| formula | system | functional | remark | electron affinity E_ea of the termination with the higher vacuum energy, using the bulk conduction band edge [eV] | bulk-referenced electron affinity (lower-vacuum-level side) [eV] |
|---|---|---|---|---|---|
| a free-standing (001) film of 8 cation layers cut from tetragonal (P42/nmc) Hf0.5Zr0.5O2 | indexed on a 3.6 × 3.6 × 5.2 Å cell, Hf and Zr in alternate planes, with 2 × (O replaced by 2 F) on each face per 26 Å² cell | one-shot HSE06 on r2SCAN+rVV10 orbitals and geometries | not checked against measurements; it may have no barrier to the lower form; only metastable; the k-mesh can miss a band edge | 3.48 | 3.44 |